Computed values

Compound; System; Functional; Remark; I 3d5/2 binding energy shift relative to I bonded to Si in gas-phase SiH₂I₂ [eV]
hydroxylated anatase TiO₂ (001) facet with 4.7 singly coordinated OH groups per nm²; I atom (bonded to Ti of the surface) of reacted SiH2I2 (split into H2ISi (on O) and I (on Ti)), at a coverage of 0.78/nm²; PBEsol ΔSCF on r²SCAN+rVV10 geometries; "not checked against measurements; the real surface's full reconstruction is left out; other products may be lower"; -2.46